Simulation summary

According to HSE06, W<sub>Hf</sub>–Y<sub>Hf</sub> in hafnium zirconium oxide HfZrO<sub>4</sub> [Pc, no. 7] (polar orthorhombic phase, Hf and Zr in alternate (001) planes, charge 0, spin 1/2, about C1 symmetry, nucleus: W with 7 O at 1.89 to 2.25 Å, part of the defect and with the most spin) (remark: transition-metal guests' couplings missed their lab check; much of the isotropic part may be the PAW potential's error; the PAW potential made test molecules' isotropic parts too large; the orbital term is left out, and may be large; the isotropic part lacks core polarization; in a test radical the isotropic part was over 25% off the all-electron value) has a tungsten-183 principal hyperfine parameter of least magnitude of -110 MHz, a principal ¹⁸³W hyperfine coupling constant (second largest in magnitude) of -171 MHz and a largest-magnitude ¹⁸³W HFC principal component of -239 MHz.
According to r2SCAN+rVV10, Al-doped monoclinic ZrO<sub>2</sub> (P21/c) with Al on 12.5% of cation sites and charge-compensating vacancies on 3.12% of O sites (clamped to the polar phase's (001) plane at 0% biaxial strain, in its own lowest orientation, one quasi-random Zr28Al4O62 cell) has a volume per cation of 34.17 Å^3 and a (σ<sub>xx</sub> + σ<sub>yy</sub>)/2 with z along the plane normal, tensile positive of 1.6 GPa.
According to r2SCAN+rVV10//rev-vdW-DF2, the reaction Ru(PhEt)(chd)* → Ru(cyclo[C(CHCH3)CHCHCHCHCH])(chd)* + H* on Ru(0001) precovered with 7.5 CO per nm² (1.59 nm² cell, PhEt: ethylbenzene, chd: 1,3-cyclohexadiene) (remark: the same calculation in rev-vdW-DF2 missed its lab check on clean surfaces' barriers; the barrier may be too high, as the path starts above the reactants' lowest state) has an activation barrier relative to the adsorbed reactant of 0.58 eV and an E<sub>TS</sub>(covered) − E<sub>TS</sub>(clean), both relative to the gas phase of 0.34 eV.
According to HSE06 on r2SCAN geometries, a Ga atom (bonded to 4 O at 1.84 to 1.90 Å) in amorphous In-Ga oxide (In:Ga = 2:1) (defect-free, quenched sample 5) (remark: such values missed their lab check; a learned potential made the glass) has a quadrupole interaction constant C_Q of the ⁷¹Ga nucleus of 16.6 MHz.
According to HSE06 on r2SCAN geometries, the F-43m GaP host with silicon incorporated at 3.12% of the gallium lattice positions (7.7×10²⁰ cm⁻³) (periodic array of neutral dopants, at the undoped r2SCAN lattice, no spin-orbit coupling) (remark: this method missed its lab check) has a calculated host band gap change from the same number of free electrons alone (jellium countercharge, no dopant atoms) of -0.030 eV.
At the DD-PBE0 on HSE06 geometries level, La<sub>Hf</sub>–H<sub>i</sub> in o-HfO<sub>2</sub> [Pca2<sub>1</sub>, no. 29] (charge -1, spin 1/2, about C1 symmetry, nucleus: Hf with 7 O at 2.02 to 2.26 Å, 4.28 Å from the atom with the most spin) (remark: this charge is never the stable one; the electron may be partly the host's own) shows a Voronoi spin population of the atom of 0.007 electrons.
According to r2SCAN+rVV10//rev-vdW-DF2, SiHCl2 adsorbed on Si-terminated CoSi2(111) precovered with 2.7 Me-amd per nm² (1.49 nm² cell, Me-amd: N,N'-dimethylacetamidinate) (remark: the same calculation in rev-vdW-DF2 missed its lab check on clean surfaces; the layer has a lower arrangement that the search missed) has a formation energy referenced to gas-phase HCl, SiH<sub>4</sub> and H<sub>2</sub> of -2.65 eV.
At the transition-state theory on PBEsol with r2SCAN+rVV10's prefactor level, a single Zn adatom on Cu(100) (remark: the same calculation in r2SCAN+rVV10 missed its lab check on barriers; the prefactor is assumed, and may be tenfold off) shows an atomic exchange rate per path, adatom with surface atom, at 25 °C of 0.00059 s⁻¹, an atomic exchange rate per path, adatom with surface atom, at 100 °C of 0.88 s⁻¹, an atomic exchange rate per path, adatom with surface atom, at 250 °C of 3700 s⁻¹ and an atomic exchange rate per path, adatom with surface atom, at 400 °C of 370000 s⁻¹.
At the r2SCAN ΔSCF on r2SCAN+rVV10 geometries level, a surface O atom (bonded to H and Si, and to Si of the adsorbate; 3.2 Å below the adsorbate-free surface's top heavy atom) beside intact adsorbed SiF2 on (101) surface of α-cristobalite SiO<sub>2</sub> bearing 2.4 trimethylsiloxy and 2.4 OH groups per square nanometer (coverage 0.61 per nm²) (remark: its lab check passed, but had no case like this; one of several forms of this termination; at best metastable, as a reacted form is lower) shows an O 1s core-level binding energy (CLBE, from the surface's pre-adsorption vacuum level, aligned to one measured peak) of 538.96 eV, a binding energy offset of the oxygen 1s photoemission peak from the substrate's own peak of 1.70 eV, an initial-state part of BE(O 1s) − BE(substrate O 1s) of 1.64 eV and a core-hole screening contribution to the O 1s BE shift relative to the substrate signal of 0.06 eV.
At the r2SCAN + transition-state theory with a kT/h prefactor level, an O vacancy near the interface of SiO<sub>2</sub> on 4H-SiC, polar (0001)/(000-1) faces (3.1 Å into the amorphous SiO2 from interface 1, the Si face, (0001), of 4H-SiC against SiO2, total charge +1, reaction: Si-H-Si → Si-Si + H on a nearby anion) (remark: one path at one site in one model; not checked against measurements) shows a log10 of the ZPE-corrected forward rate constant in s⁻¹ at 125 °C of -16.5, a log10 of the ZPE-corrected forward rate constant in s⁻¹ at 400 °C of -4.3, a log10 of the reverse-reaction rate per second with zero-point vibrational energy correction, 125 °C of -11.4 and a log10 of the reverse-reaction rate per second with zero-point vibrational energy correction, 400 °C of -1.2.
According to PBEsol, the band of the C-Si stretch of SiH2 bonded to C and Cl (mixed with the Si-C stretch of C bonded to four Si; one mode per cell) at the reacting site after the step SiH2Cl2(g) → SiH2Cl* + Cl* (at the two atoms of one dimer (bare Si and bare C)) on H/Si(001)-(2×1) (fully covered apart from the reacting sites) (2.4 nm² cell) (remark: not checked against measurements; the product may have lower forms) has an infrared intensity per cell for polarization perpendicular to the surface of 58 km/mol.
According to r2SCAN+rVV10, a C atom (bonded to 3 F and C; one of 2 alike) of intact adsorbed hexafluoroacetylacetone (enol) on bare β-Si<sub>3</sub>N<sub>4</sub> (0001) surface (coverage 0.67 per nm²) (remark: the surface is metastable, as it has a lower form; at best metastable, as a reacted form is lower) has a r(C-F) of 1.34 Å, an internuclear distance of the carbon-carbon bond of 1.55 Å and a height z (z = 0 at the top heavy atom of the adsorbate-free surface) of 2.1 Å.